At the harmonic transition-state theory on rev-vdW-DF2 level, the reaction Ru(cymene)(chd)* → Ru(chd)* + cymene* on Ru(0001) precovered with 5.7 NH per nm² (1.59 nm² cell, chd: 1,3-cyclohexadiene, cymene: p-cymene) (remark: this method missed its lab check on clean surfaces' barriers; the path may rise further; any barrier to entering the layer is left out; only an estimate, as no saddle converged; may be too fast, as any rise to the separated fragments isn't counted) shows a log10(sr) at 300 °C, with sr the reactive sticking coefficient without blocking by the layer of -6.2.